Calculated properties

Task: estimate the LAK on r2SCAN geometries result for a Ga atom (neighbours O at 1.82, 1.83 and 1.86 Å; H at 1.64 Å; nearest metal Ga at 3.01 Å; 1.64 Å from the defect) at an O vacancy holding two H (charge +2; as one H on metal and a hydroxyl; the missing O was bonded to 1 In and 2 Ga; nearest metals Ga at 1.9 Å, In at 1.9 Å, Ga at 3.1 Å, Ga at 3.2 Å and Ga at 3.6 Å) in amorphous indium gallium zinc oxide with an atomic ratio of In:Ga:Zn = 2:3:1 (remark: such values missed their lab check; a learned potential made the glass; includes a lasting rearrangement of the glass).
Answer: C_Q(⁷¹Ga) 11.7 MHz and η$_{Q}$ 0.24

Q: What does HSE06-D3(BJ)//r2SCAN+rVV10 give for the ligand transfer F* + AlCl(CH3)2 → Cl* + AlF(CH3)2, which hands Cl to a top Sc atom (originally bonded to 5 F; already with 1 Cl in place of as many F) on five-coordinate site of ScF$_{3}$(100) (1.62 nm² cell) (remark: r2SCAN+rVV10 missed its lab check on barriers; a higher saddle may lie on the way; a lower path may exist; other bonds change too; the saddle covers only part of the step; the saddle may be that of another motion)?
A: The activation energy from the adsorbed state is 1.19 eV, the transition-state energy relative to the separated reactants is -1.03 eV and the reverse barrier from the adsorbed products is 0.36 eV.

Q: What does r2SCAN+rVV10//rev-vdW-DF2 give for HI* → H* + I* on (CH$_{3}$)$_{3}$CN-precovered Mo(110) (2.9 (CH$_{3}$)$_{3}$CN/nm²) (1.75 nm² cell) (remark: the same calculation in rev-vdW-DF2 missed its lab check on clean surfaces' barriers; the clean surface was searched harder than the layer; the saddle is mainly another motion than the bond's breaking; the clean surface's cell may differ in width; the clean surface's value is doubtful)?
A: The transition-state energy relative to that on the clean surface, both referenced to the gas phase is 0.34 eV.

Q: What does LAK on r2SCAN geometries give for AlSb (space group F-43m) doped with 5.4×10²⁰ cm⁻³ C occupying 3.12% of the Sb sublattice (periodic array of neutral dopants, at the undoped r2SCAN+rVV10 lattice, no spin-orbit coupling) (remark: the same calculation in HSE06 missed its lab check)?
A: The calculated energy gap change of the dopant-free host with an equal number of holes in a homogeneous neutralizing background is 0.014 eV, the optical effective mass of the undoped host with the same number of holes in a jellium background is 0.422 m0 and the unscreened plasma energy E$_{p}$ of the host crystal with the same hole density compensated by jellium instead of dopant ions is 1.32 eV.

Q: What does LAK on r2SCAN geometries give for an O atom (neighbours Ga at 1.87 Å (which has 5 O), In at 2.23 Å (6 O), In at 2.27 Å (6 O), In at 2.53 Å (4 O); 2.65 Å from the defect) at an O vacancy holding one H (charge 0; as H on metal; the missing O was bonded to 2 In and 1 Ga; nearest metals In at 2.0 Å, Ga at 2.2 Å, Ga at 2.9 Å, In at 3.3 Å and In at 3.6 Å) in amorphous InGaO_x (In/Ga = 3/1) (remark: not checked against measurements; a learned potential made the glass; it may ionize in a larger cell; this form is never the stable one in HSE06)?
A: The oxygen-17 isotropic hyperfine coupling (HFC) is -82.0 MHz, the oxygen-17 principal hyperfine parameter A of smallest magnitude is -74.0 MHz, the ¹⁷O hyperfine principal value (intermediate in magnitude) is -74.0 MHz and the principal value of A(¹⁷O) with the largest magnitude is -100 MHz.

Task: estimate the HSE06 result for an antimony-on-gallium antisite in GaSb-I (in its lowest form at each charge) (remark: not checked against measurements).
Answer: ΔE^f (q = 0, hydrostatic, ΔV/V$_{0}$ = -1.5%) 122 meV, E$_{form}$(ε$_{biax}$ = -2%) − E$_{form}$(ε$_{biax}$ = 0), (001) plane, q = 0 164 meV, ΔE^f (q = 0, σ ∥ [110], ε = -1%) 35 meV and ΔE^f (q = 0, σ ∥ [110], ε = +1%) -57 meV

Q: What does r2SCAN give for a Zn atom (bonded to 4 O; 2.53 Å from the defect) at an O vacancy (charge +2; the missing O was bonded to 4 Zn; nearest metals Zn at 2.1 Å, Zn at 2.4 Å, Zn at 2.5 Å, Zn at 2.5 Å and Zn at 3.0 Å) in amorphous Ga-Zn oxide (Ga:Zn = 1:5) (remark: such values missed their lab check; a learned potential made the glass)?
A: The ⁶⁷Zn NQCC (C_Q) is -29.7 MHz and the η$_{Q}$ is 0.44.

Task: estimate the HSE06 on r2SCAN+rVV10 geometries result for a free-standing (010) film of 6 cation layers cut from non-polar orthorhombic (Pbcn) ZrO2 (indexed on a 5.0 × 5.6 × 5.2 Å cell, with 1 H2O taken up on each face per 26 Å² cell) (remark: not checked against measurements; the Pbcn crystal isn't quite a minimum; it may have no barrier to the lower form; sensitive to the arrangement of H; only metastable; the k-mesh can miss a band edge).
Answer: energy from the valence band maximum to the vacuum level (average of both surfaces) 8.23 eV, electron affinity referenced to the mean vacuum level of the two surfaces 2.27 eV and calculated E$_{gap}$ (counting any surface states) 5.96 eV